cubic BN, S dopant on a N site, defect charge of +1 | r2SCAN | isotropic on-site force constant of S 43.0 eV/Å²